formula  space group  theory  calculated minimum direct band gap [eV]
KNaF₂  R-3m  r²SCAN  7.004